DFT results

LAK on r2SCAN geometries run on a-InGaZnO₄ (low density, 5.53 g/cc), Zn atom (bonded to 4 O; 3.44 Å from the defect) at interstitial H (charge -1; as H on metal; nearest metals Zn at 1.7 Å, In at 1.9 Å, Ga at 3.1 Å, Ga at 3.4 Å and Zn at 3.4 Å) (remark: such values missed their lab check; a learned potential made the glass; usually not the lowest form at this charge) finished: ⁶⁷Zn quadrupolar coupling constant C_Q = 19.0 MHz